PBEsol+SOC predicts that TiIr₂ (space group Cmmm) has a theoretical energy band gap of 0.00 eV.

RS-DDH predicts that MgZn₂STeSe (space group C2) has a theoretical Eg^dir of 2.618 eV.

r2SCAN+D3(BJ)-ATM gives RbTlO (space group R3m) a ΔHf of -1.04 eV atom⁻¹.

PET-MAD-S 1.6+D3(BJ) (machine-learned potential) predicts that Rb₂AuH₅ (space group I4mm) (+1.2% biaxial strain in the (001) plane) has a lowest zone-center optical phonon frequency (negative if imaginary) of 74.22 cm⁻¹.

MACE-MPA-0 (machine-learned potential) predicts that YSc₂In₃TeS₅ (space group Cm) has a θD from elastic constants of 175.7 K.

PBEsol predicts that PtTe2 (space group P-3m1) (-2.4% biaxial strain in the (0001) plane) (remark: doubtful: it relaxed to a cell whose proportions differ from the given one's by over 8%; without LO-TO splitting) has a maximum zone-center phonon frequency (no LO-TO splitting) of 178 cm⁻¹.

r2SCAN+SOC predicts that NbPt₂ (space group Immm) (+3% uniaxial strain along [010], other dimensions held) has a DOS near EF (about ±0.2 eV) of 0.544 states/eV per atom, an average Fermi velocity of 6.086 10⁵ m/s, an elastic strain energy of 16.35 meV per atom and an applied uniaxial stress (σ > 0 for tension) of 10.60 GPa.

r2SCAN+SOC predicts that Ta₂MoAsP₂ (space group Amm2) has a volume of 15.9 Å³/atom.

r²SCAN gives TaNi6Sn (space group P4/mmm) an electron-phonon resistivity at 300 K of 38.0 μΩ·cm.

PBEsol predicts that La₂Ni₈PtSi (space group Immm) (remark: without LO-TO splitting) has a maximum zone-center phonon frequency (no LO-TO splitting) of 370 cm⁻¹.

HSE06 predicts that ZrNbAs (space group I4/mmm) (remark: doubtful: the k-mesh, or the interpolation on it, may be too coarse) has a DOS near EF (about ±0.2 eV) of 0.473 states/eV per atom.

vdW-DF2 gives In₄AsPSb₂ (space group I4̄) a volume of 34.9 Å³/atom.

r2SCAN+D3(BJ) gives ZnHfN₂ (space group I4̄2d) (+2.4% biaxial strain in the (001) plane, other dimensions held) (remark: without LO-TO splitting) a maximum zone-center phonon frequency (no LO-TO splitting) of 734 cm⁻¹.

rev-vdW-DF2 predicts that Hf₄CN (space group Cmmm) (remark: doubtful: it includes the strain energy of another functional's geometry) has a ΔHf of -1.04 eV atom⁻¹.

LDA predicts that LiZrRhSn (space group F4̄3m) (-1.5% biaxial strain in the (001) plane) has an elastic strain energy of 4.799 meV per atom and an average of the two in-plane principal stresses (tension taken as positive) of -3.205 GPa.

PBEsol predicts that AgCu₂AuSn₂ (space group I4mm) (+1.8% shear strain between [110] and [001]) has a DOS near EF (about ±0.2 eV) of 0.298 states/eV per atom, an elastic strain energy of 0.380 meV per atom and a σ_shear of 0.382 GPa.

r²SCAN predicts that scheelite lutetium vanadate has a G_Hill of 66.73 GPa, a Young's modulus (Voigt–Reuss–Hill average) of 176.4 GPa, a C11 of 278.9 GPa, a C12 of 134.6 GPa and a C13 of 106.0 GPa.

PBEsol predicts that MgHg₂Te₃ (space group P3m1) (remark: doubtful) has a κph ∥ c at 300 K of 1.314 W m⁻¹ K⁻¹.

HSE06 predicts that Al5In3 (space group Amm2) has a volume of 21.8 Å³/atom.

r²SCAN predicts that CaNi₄AsP₂ (space group P4/mmm) has a volume of 13.8 Å³/atom.

SCAN predicts that Pb₂Hg₃Te₅ (space group I4̄m2) (remark: doubtful: it includes the strain energy of another functional's geometry) has a ΔHf of -0.13 eV atom⁻¹.

CAM-B3LYP gives InAl₃AsP₃ (space group Amm2) a theoretical energy band gap of 4.35 eV.

PET-MAD-S 1.6 (machine-learned potential) predicts that RuCu₈ (space group I4/mmm) (at 3 GPa) has a volume of 11.5 Å³/atom.

TASK gives Al₂BP₃ (space group P3m1) (-1% biaxial strain in the (0001) plane) a theoretical Eg^dir of 2.026 eV.

HSE06 predicts that In₂SnSTe₂ (space group P3m1) has a C33 of 29.21 GPa, a C44 of 15.05 GPa, a Poisson's ratio (Hill) of 0.314, a longitudinal sound velocity vl (polycrystalline) of 2.843 km/s, a transverse acoustic velocity vT in polycrystalline form of 1.479 km/s and a θD from elastic constants of 159.8 K.

rSCAN predicts that Ga₂Al₂N₃Sb (space group Cm) has a DOS near EF (about ±0.2 eV) of 0.182 states/eV per atom.

HSE06 predicts that Y₃GaO₆ (space group Cmc2₁) (at 12 GPa) (remark: without LO-TO splitting) has a maximum zone-center phonon frequency (no LO-TO splitting) of 723 cm⁻¹.

Stillinger-Weber (force field) gives 15R-zinc monosulfide (-0.8% biaxial strain in the (0001) plane) an elastic strain energy of 0.923 meV per atom and an average of the two in-plane principal stresses (tension taken as positive) of -0.961 GPa.

PBEsol predicts that Ag₂HgGeSe₂Te₂ (space group Fmm2) (+1.5% uniaxial strain along [100]) has a volume of 28.6 Å³/atom.

r²SCAN gives AlSiP (space group R3m) (+0.75% biaxial strain in the (11-20) plane) a volume of 20.7 Å³/atom.

r²SCAN gives Ba2CaCdC4O12 (space group Pm) a volume of 13.2 Å³/atom.

DD-RSH-CAM gives MgO (space group I4/m) a theoretical Eg^dir of 7.421 eV. In experiments on MgO (Fm-3m), the band gap is 8.0 eV (probably optical gap).